Simulation summary

MACE-MPA-0 (machine-learned potential) run on MgHfTiAg [Cmm2] finished: elastic constant C44 = 62.85 GPa, ν_H = 0.289, polycrystalline longitudinal sound velocity = 4.245 km s⁻¹, speed of sound (shear waves, polycrystal) = 2.314 km s⁻¹, θ_D^el = 284.4 K
EAM (force field) run on Co3Ag2 [P3m1] finished: elastic constant C44 = 42.85 GPa, ν_H = 0.349
MACE-MPA-0 (machine-learned potential) run on NiAs-type AlAs [P63/mmc] finished: elastic constant C44 = 36.91 GPa, ν_H = 0.313, polycrystalline longitudinal sound velocity = 5.290 km s⁻¹, speed of sound (shear waves, polycrystal) = 2.762 km s⁻¹, θ_D^el = 347.5 K [experimental value: AlAs (F-43m): longitudinal speed of sound 5.7 km/s (approximate, derived from GaAs/AlAs superlattice line frequencies with elastic model, along growth axis, Raman folded acoustic phonons); AlAs (sphalerite, F-43m): Debye temperature 417 K; AlAs (zincblende, F-43m): Poisson's ratio 0.26]
DFT-PBEsol run on Y₂RuCo [Fm3̄m] finished: elastic constant C44 = 41.06 GPa, ν_H = 0.312, polycrystalline longitudinal sound velocity = 4.853 km s⁻¹, speed of sound (shear waves, polycrystal) = 2.536 km s⁻¹, θ_D^el = 320.1 K
PET-OMat-S (machine-learned potential) run on Y₃NiGa₃Si₂ [P6̄2m] finished: elastic constant C44 = 74.36 GPa, ν_H = 0.263, polycrystalline longitudinal sound velocity = 5.049 km s⁻¹, speed of sound (shear waves, polycrystal) = 2.865 km s⁻¹, θ_D^el = 355.9 K
MACE-MPA-0 (machine-learned potential) run on Sc5MnCu4 [P4/mmm] finished: elastic constant C44 = 42.54 GPa, ν_H = 0.252, polycrystalline longitudinal sound velocity = 4.835 km s⁻¹, speed of sound (shear waves, polycrystal) = 2.783 km s⁻¹, θ_D^el = 355.2 K
PET-OMAD-S (machine-learned potential) run on Ta₃VW₄ [P4/mmm] finished: elastic constant C44 = 55.32 GPa, ν_H = 0.379, polycrystalline longitudinal sound velocity = 4.283 km s⁻¹, speed of sound (shear waves, polycrystal) = 1.892 km s⁻¹, θ_D^el = 252.5 K
PET-OMat-S (machine-learned potential) run on Sc3Zr [P4/mmm] finished: elastic constant C44 = 31.64 GPa, ν_H = 0.325, polycrystalline longitudinal sound velocity = 4.729 km s⁻¹, speed of sound (shear waves, polycrystal) = 2.408 km s⁻¹, θ_D^el = 278.0 K
MACE-MPA-0 (machine-learned potential) run on Hf₃NbCN₂ [I4mm] finished: elastic constant C44 = 120.6 GPa, ν_H = 0.271, polycrystalline longitudinal sound velocity = 5.814 km s⁻¹, speed of sound (shear waves, polycrystal) = 3.257 km s⁻¹, θ_D^el = 456.9 K
DFT-PBEsol run on MgZnSeTe [R3m] finished: elastic constant C44 = 14.34 GPa, ν_H = 0.333, polycrystalline longitudinal sound velocity = 4.015 km s⁻¹, speed of sound (shear waves, polycrystal) = 2.008 km s⁻¹, θ_D^el = 222.9 K
PET-OMat-S (machine-learned potential) run on Hf₅TiRh₄ [P4/mmm] finished: elastic constant C44 = 55.46 GPa, ν_H = 0.409, polycrystalline longitudinal sound velocity = 3.933 km s⁻¹, speed of sound (shear waves, polycrystal) = 1.543 km s⁻¹, θ_D^el = 199.2 K
SevenNet-0 (machine-learned potential) run on In₄GaP₅ [I4̄m2] finished: elastic constant C44 = 31.73 GPa, ν_H = 0.288, empirically predicted hardness H_V = 4.363 GPa, polycrystalline longitudinal sound velocity = 4.640 km s⁻¹, speed of sound (shear waves, polycrystal) = 2.533 km s⁻¹, θ_D^el = 286.8 K